DFT results

PET-OMat-S (machine-learned potential) predicts that a neutral Tc monovacancy (VTc) in TcRb2Cl6 (Fm-3m, No. 225) (36-atom cell, from the pure elements) has a formation energy E_f of 6.80 eV.

DD-r2SCANH predicts that a Na substitutional on Ca (NaCa) (site 1 of 2) in two-layer pseudowollastonite (CaSiO3) (C2/c, No. 15) (1 in 6) has a net spin magnetic moment per cell of 1 Bohr magnetons and a largest on-site spin moment of 0.193 Bohr magnetons.

r2SCAN predicts that a neutral Y monovacancy (VY) in Lu3YLa2O9 (P3m1, No. 156) (60-atom cell, from the pure elements) has a formation energy E_f of 14.11 eV.

LDA gives a nanosheet of Ga6Se5S (Cm, No. 8) (2 layers) a calculated minimum direct band gap of 1.501 eV.

r2SCAN gives the (10-10) surface of Ca3PdIn3Sn2 (P-62m) (19.6 Å film) an average nearest-neighbor distance of 2.968 Å, a height difference between the highest and lowest nuclei in the film of 18.29 Å and a minimum distance between any two atoms of 2.844 Å.

r2SCAN predicts that SnSr2O4 (P42/ncm, No. 138) has a cell parameter a of 5.781 Å and a cell length c of 12.54 Å.

HSE06 predicts that Pb4Mg2Ge2SeS7 (Fmm2) (remark: doubtful: the cell and its end members may not have kept one structure) has an energy of mixing ΔE_mix (reference states: Pb2MgGeS4 and Pb2MgGeSe4, both in space group Pmm2) of 3.327 meV/atom.

HISS predicts that a (100) thin film of FeRuTi6 (about 11 Å thick ({110} on the underlying tetragonal axes), with Mn for the outermost Fe) has a calculated energy gap of 0.00 eV.

BEEF-vdW predicts that Ni2Nb (P63/mmc, No. 194) has a calculated energy gap of 0.00 eV.

PBEsol gives a neutral Zn monovacancy (VZn) (site 1 of 2) in Zn3Rb2S4 (Ibam, No. 72) (36-atom cell) a net spin magnetic moment per cell of 2 Bohr magnetons and a largest on-site spin moment of 0.242 Bohr magnetons.

PET-OMat-S (machine-learned potential) gives Ti substituting for Lu (site 2 of 3) in YLuO3 (Cm) (1 in 6) a substitutional energy of 2.58 eV.

HSE06 gives the HgK2Cl4(010) surface (C2/m, No. 12) (8.3 Å film) a γ_surf of 0.10 J/m^2.

PET-OMat-S (machine-learned potential) gives BaNi2Ga2 (I4/mmm) a VRH shear modulus G of 18.71 GPa, a VRH Young's modulus of 49.45 GPa, a stiffness matrix element C11 of 91.37 GPa, a stiffness matrix element C12 of 30.41 GPa, a stiffness matrix element C13 of 33.11 GPa and a stiffness matrix element C33 of 52.73 GPa.

r2SCAN+SOC gives CaSr2Ba3 (Cmmm, No. 65) a DOS within ~0.2 eV of EF of 1.375 states/eV per atom.

r2SCAN+D3(BJ) predicts that RhRuLaAs2 (I-4m2, No. 119) has a DOS within ~0.4 eV of EF of 0.533 states/eV per atom.

PBEsol predicts that Fe2Sr2BaO6 (I4/mmm, No. 139) (remark: not the ground state) has a lowest q = 0 optical phonon frequency ν_opt (minus sign if imaginary) of 84.11 1/cm.

r2SCAN gives MgCdTe2 (Fdd2) a mh* (harmonic average over directions) of 0.347 m0.

PET-OMat-S (machine-learned potential) gives Cu3Ru3NbIr (P3m1) a polycrystalline transverse sound velocity of 2.631 km s⁻¹ and a Debye characteristic temperature from elastic data of 365.1 K.

revTPSS predicts that a nanosheet of InSbSSe2 (P3m1, No. 156) (3 layers) (remark: doubtful) has a work function of 4.40 eV.

PBEsol gives InSbSe2 (R-3m, No. 166) a cell parameter a of 4.163 Å, a cell length c of 20.85 Å, a mass per unit volume of 6.279 g/cm3, an average nearest-neighbor distance of 2.937 Å and a minimum distance between any two atoms of 2.908 Å.

r2SCAN gives the Ta3Ge2(100) surface (P4/mbm, No. 127) (3.4 Å film) a work function of 4.42 eV.

HSE06 predicts that Pb2FeLiO6 (R3, No. 146) has a DOS within ~0.4 eV of EF of 0.093 states/eV per atom, a spin polarization near the Fermi level of -93.30 % and a largest on-site spin moment of 0.988 Bohr magnetons.

PET-OMat-S (machine-learned potential) predicts that Ag substituting for Cu in CaNi3CuB (P6/mmm) (1 in 6) has a substitutional energy of 0.22 eV.

r2SCAN gives a neutral Al monovacancy (VAl) (next to 12 Al) in Al7Ta (Fm-3m, No. 225) (64-atom cell, Al-rich) (remark: doubtful) a formation energy E_f of -0.22 eV.